Computed values

1. V_O–S complex near the a-SiO2/a-InGaZnO4 interface, model 2, distance from interface 1 into the amorphous InGaZnO4: 0.5 Å: TASK (remark: one site in one model; one charge is only metastable; the glass itself may hold the carrier; includes a wider rearrangement of the stack; an unsure charge correction; the same calculation in HSE06 missed its lab check) trap energy ET − EV for the +3/+2 transition, with respect to the a-InGaZnO4 valence band -0.08 eV
2. defect complex of an oxygen vacancy and an added sulfur atom near the a-Al2O3/a-InGaZnO4 heterointerface, distance from interface 1 into the amorphous Al2O3: 5.1 Å: DFT-HSE06 (remark: one site in one model; a metastable level; this method missed its lab check) trap energy ET − EV for the +3/+2 transition, with respect to the a-InGaZnO4 valence band 0.40 eV, trap energy ET − EV for the +2/+1 transition, with respect to the a-InGaZnO4 valence band 2.55 eV, trap energy ET − EV for the +1/0 transition, with respect to the a-InGaZnO4 valence band 1.28 eV